## CdFePa2O8 (space group I-4, No. 82)
r²SCAN results
modulus of the Fe atomic spin moment with SO coupling: 3.00 μ_B

## Ce3Pb4Sn3 (space group Cmmm, No. 65)
r²SCAN results
modulus of the Ce atomic spin moment with SO coupling: 1.01 μ_B
total ms (with SOC): 1.18 μB per formula unit